First-principles data

c-boron nitride, B-site Pt (Pt$_{\mathrm{B}}$) by G0W0@r²SCAN + r²SCAN relaxation energies (remark: not converged with the cell's size; spin-orbit coupling matters here, and is left out; less sure for a partly filled d or f shell; a charge may not be stable; an unsure finite-size correction; the host's gap may be too narrow; not checked against measurements) => transition level ε(-2/-3) measured from the VBM 6.16 eV
monoclinic HfO2 (space group P21/c), N on O's site next to a vacancy of O, on the O site with 4 Hf neighbours at a mean 2.20 Å and the O site with 3 Hf neighbours at a mean 2.08 Å, net spin 1 μB at charge +2 and 0 μB at charge +1, in a metastable form at charge +2 by HSE (remark: one charge is never the lowest (negative U)) => transition level ε(+2/+1) measured from the VBM 0.82 eV, transition level ε(+2/+1) measured down from the CBM 4.90 eV
monoclinic gallium oxide, Al-Mg pair (Al$_{\mathrm{Ga}}$–Mg$_{\mathrm{Ga}}$), most favourable atomic arrangement for each defect charge by DD-r²SCAN (remark: not checked against measurements) => transition level ε(+1/0) measured from the VBM 1.28 eV, pressure coefficient of ε(+1/0) − E$_V$ -8 meV/GPa, pressure coefficient of E$_C$ − ε(+1/0) 53 meV/GPa
gallium arsenide (GaAs), Te-vacancy pair (Te$_{\mathrm{As}}$–V$_{\mathrm{As}}$), μ$_{tot}$(q = +2) = 0 μB, μ$_{tot}$(q = +1) = 1 μB by HISS (remark: one charge is never the lowest (negative U); this method missed its lab check) => transition level ε(+2/+1) measured from the VBM 0.88 eV, transition level ε(+2/+1) measured down from the CBM 0.84 eV
diamond (carbon), B-C pair (B$_{\mathrm{C}}$–C$_{\mathrm{i}}$), most favourable atomic arrangement for each defect charge by DD-r²SCAN => transition level ε(+1/0) measured from the VBM 1.22 eV, pressure coefficient of ε(+1/0) − E$_V$ 3 meV/GPa, pressure coefficient of E$_C$ − ε(+1/0) 2 meV/GPa
β-Si3N4 (space group P63/m), Ge on Si's site next to Hf on Si's site, net spin 0 μB at charge 0 and 1 μB at charge -1 by DD-r²SCAN (remark: one charge is never the lowest (negative U); the pair isn't bound at some charges) => transition level ε(0/-1) measured from the VBM 5.24 eV, transition level ε(0/-1) measured down from the CBM 1.71 eV
4H-silicon carbide, F-Si pair (F$_{\mathrm{C}}$–Si$_{\mathrm{C}}$), most favourable atomic arrangement for each defect charge by DD-r²SCAN (remark: not checked against measurements) => transition level ε(+3/+1) measured from the VBM 0.61 eV, pressure coefficient of ε(+3/+1) − E$_V$ -7 meV/GPa, pressure coefficient of E$_C$ − ε(+3/+1) 10 meV/GPa
cubic ordered ZnSe$_{0.25}$S$_{0.75}$ (space group P$\bar{4}$3m), Zn-site Ir (Ir$_{\mathrm{Zn}}$), ordered alloy by HSE (remark: spin-orbit coupling matters here, and is left out; less sure for a partly filled d or f shell; a charge may not be stable; the host's gap may be too narrow) => transition level ε(+2/+1) measured from the VBM 0.30 eV, transition level ε(+2/+1) measured down from the CBM 2.74 eV, transition level ε(-1/-2) measured from the VBM 2.96 eV, transition level ε(-1/-2) measured down from the CBM 0.08 eV
galena (lead sulfide), Pb-site Co (Co$_{\mathrm{Pb}}$) by r²SCAN+rVV10 with HSE06 band edges (remark: spin-orbit coupling matters here, and is left out; less sure for a partly filled d or f shell; a charge may not be stable; this method missed its lab check) => transition level ε(0/-1) measured from the VBM 0.74 eV, transition level ε(0/-1) measured down from the CBM 0.06 eV
Al2SbAs (space group P-4m2), W on Al's site, an ordered alloy by DD-RSH-CAM (remark: spin-orbit coupling matters here, and is left out; less sure for a partly filled d or f shell) => transition level ε(+1/0) measured from the VBM 0.74 eV, transition level ε(+1/0) measured down from the CBM 0.68 eV
zircon-type hafnium silicate, Al-Al pair (Al$_{\mathrm{Si}}$–Al$_{\mathrm{Si}}$), most favourable atomic arrangement for each defect charge by r²SCAN (remark: the pair may not be bound; not checked against measurements) => transition level ε(0/-2) measured from the VBM 0.29 eV, pressure coefficient of ε(0/-2) − E$_V$ 7 meV/GPa, pressure coefficient of E$_C$ − ε(0/-2) 17 meV/GPa
cubic calcium fluoride (CaF$_2$) (space group Fm$\bar{3}$m), interstitial Ag (Ag$_{\mathrm{i}}$) by DD-RSH-CAM (remark: a lower state may be missing; the guest may have taken a host atom's site; less sure for a partly filled d or f shell; the host's gap may be too wide; this method missed its lab check) => transition level ε(+1/-1) measured from the VBM 10.51 eV, transition level ε(+1/-1) measured down from the CBM 2.83 eV